DFT results

Calculations on MnCuFrF$_6$ (P$\bar{1}$, No. 2) with r2SCAN+U shifted to the HSE06 gap yield a photon energy at which the direct absorption coefficient reaches 1 μm⁻¹ of 3.57 eV, a calculated energy difference ΔE (absorption onset minus band gap) of 0.08 eV, a photon energy at which the direct absorption coefficient reaches 10 μm⁻¹ of 4.09 eV, an absorption coefficient at 589 nm from direct transitions of 0.00 per μm and a photovoltaic efficiency limit of a 0.5 μm film from direct optical transitions of 0.9 %.
With r2SCAN+U+rVV10 shifted to the HSE06 gap, we obtain for CeMnInCl6 (P-31c) a photon energy at which the direct absorption coefficient reaches 1 μm⁻¹ of 5.04 eV, a calculated energy difference ΔE (absorption onset minus band gap) of 1.05 eV, a photon energy at which the direct absorption coefficient reaches 10 μm⁻¹ of 6.73 eV, an absorption coefficient at 589 nm from direct transitions of 0.00 per μm and a photovoltaic efficiency limit of a 0.5 μm film from direct optical transitions of 0.0 %.
With r2SCAN+U shifted to the HSE06 gap, we obtain for VSmO$_3$ (P2$_1$/c, No. 14) (remark: 4f levels left out) a photon energy at which the direct absorption coefficient reaches 1 μm⁻¹ of 2.96 eV, a calculated energy difference ΔE (absorption onset minus band gap) of 0.17 eV, a photon energy at which the direct absorption coefficient reaches 10 μm⁻¹ of 3.04 eV, an absorption coefficient at 589 nm from direct transitions of 0.00 per μm and a photovoltaic efficiency limit of a 0.5 μm film from direct optical transitions of 4.3 %.
Calculations on VTbO$_3$ (P2$_1$/c, No. 14) with r2SCAN+U shifted to the HSE06 gap (remark: 4f levels left out) yield a photon energy at which the direct absorption coefficient reaches 1 μm⁻¹ of 2.99 eV, a calculated energy difference ΔE (absorption onset minus band gap) of 0.19 eV, a photon energy at which the direct absorption coefficient reaches 10 μm⁻¹ of 3.07 eV, an absorption coefficient at 589 nm from direct transitions of 0.00 per μm and a photovoltaic efficiency limit of a 0.5 μm film from direct optical transitions of 4.1 %.
Calculations on Na3CeI6 (C2) with r2SCAN+U shifted to the HSE06 gap yield a photon energy at which the direct absorption coefficient reaches 1 μm⁻¹ of 4.99 eV, a calculated energy difference ΔE (absorption onset minus band gap) of 0.69 eV, a photon energy at which the direct absorption coefficient reaches 10 μm⁻¹ of 5.97 eV, an absorption coefficient at 589 nm from direct transitions of 0.00 per μm and a photovoltaic efficiency limit of a 0.5 μm film from direct optical transitions of 0.0 %.